Simulation summary

We ran LAK on palladium(II) sulfide (PdS) (#194) and found that its density of states within about 0.2 eV of the Fermi level is 0.548 states/eV per atom and its mean Fermi velocity is 3.352 10⁵ m/s.
We ran GGA-PBE on In2GaNAs2 (#156) and found that its density of states within about 0.2 eV of the Fermi level is 0.170 states/eV per atom.
When ScV2N2I (P-6m2) is calculated with GGA-PBEsol, the density of states within about 0.2 eV of the Fermi level is 0.701 states/eV per atom.
We ran GGA-PBEsol on B27-titanium monoboride (+4.5% shear deformation between [001] and [010]) and found that its density of states within about 0.2 eV of the Fermi level is 0.508 states/eV per atom, its energy relative to the unstrained cell is 13.47 meV/atom and its shear stress is 9.198 GPa.
When CaF2-type nickel disilicide (-2.4% [001] uniaxial strain, lateral dimensions fixed) is calculated with LDA (VWN), the density of states within about 0.2 eV of the Fermi level is 0.287 states/eV per atom and the mean Fermi velocity is 6.456 10⁵ m/s.
We ran GGA-PBEsol on delta2-molybdenum mononitride (biaxially strained by +0.75% in the (11-20) plane) and found that its density of states within about 0.2 eV of the Fermi level is 0.475 states/eV per atom, its mean Fermi velocity is 6.883 10⁵ m/s, its energy relative to the unstrained cell is 2.581 meV/atom and its mean in-plane stress, positive in tension is 5.770 GPa.
We ran r2SCAN+rVV10 on HfPtSe2Te2 (#10) (remark: doubtful) and found that its density of states within about 0.2 eV of the Fermi level is 0.186 states/eV per atom.
When BiRuV2O6 (#146) is calculated with WC (remark: not the ground state), the density of states within about 0.2 eV of the Fermi level is 0.900 states/eV per atom, the spin polarisation near the Fermi level is 6.61 % and the largest spin moment on one atom is 1.006 μB.